DFT-PBEsol predicts that CaMn4Ge6 in I-42m has a lattice parameter a of 6.325 Å, a lattice parameter c of 8.705 Å, a calculated density of 6.632 g/cm³, an average nearest-neighbor distance of 2.418 Å and a smallest interatomic separation of 2.323 Å.
DFT-PBEsol gives the (11-20) surface of SrSnS3 in R-3 (10.2 Å film) a computed minimum direct energy gap of 1.119 eV.
MACE-MPA-0 (machine-learned potential) gives a neutral Ni antisite on the Au site in As₄AuLa₂Ni₃ in No. 115 (40-atom cell, from the pure elements) an E_form of -0.68 eV.
MACE-MPA-0 (machine-learned potential) gives Mg₂SrY in No. 123 a GH of 17.46 GPa, a polycrystalline Young's modulus (Hill) of 43.64 GPa, a c11 of 43.53 GPa, a c12 of 22.92 GPa, a c13 of 22.60 GPa and a c33 of 38.81 GPa.
DFT-r2SCAN predicts that AuLaYZn(110) surface in No. 99 (7.7 Å film) has a computed band gap Eg of 0.00 eV.
DSH predicts that Mo₃Se₇TeW in No. 156 has a computed largest gap near EF of 1.037 eV and a computed gap between the highest occupied and lowest unoccupied levels of 1.037 eV.
DFT-HSE06 gives a neutral Ta vacancy in C₅Ta₂Ti₈ in No. 2 (30-atom cell) a near-Fermi-level density of states (DOS, window half-width ≈ 0.4 eV) of 0.435 states/eV per atom.
HISS+SOC gives CuFrO(100) surface in No. 63 (9.1 Å film) an electron affinity χ of 1.53 eV.
DFT-r2SCAN gives Cu₄MgP₂ in No. 12 a computed band gap Eg of 0.00 eV.
DFT-r2SCAN gives B substituting for Si (site 2 of 4) in CSi7 in P-4m2 (1 in 28) an energy of substitution of 1.60 eV.
DFT-PBEsol predicts that CaCs₂I₄ in No. 139 has an average electron effective mass of 0.57 m₀.
r²SCAN+D3(BJ)-ATM gives MoO₆Sc₂(001) surface in No. 136 (18.5 Å film) an E_vac − E_VBM of 4.62 eV.
DFT-PBEsol gives HNSr in No. 63 a computed minimum direct energy gap of 1.181 eV.
DFT-r2SCAN gives a (100) film of Ag8Cu (about 9 Å thick ({731} on the underlying cubic axes), with Au for the outermost Ag) (remark: doubtful) a near-Fermi-level density of states (DOS, window half-width ≈ 0.2 eV) of 0.254 states/eV per atom.
DFT-PBEsol gives F₅KRb₄ in No. 139 a min. optical phonon freq. at Γ (imag. as negative) of 36.85 cm-1.
DFT-PBEsol gives As₂Na₅Rb(010) surface in No. 71 (8.9 Å film) an E_surf of 0.27 J/m^2.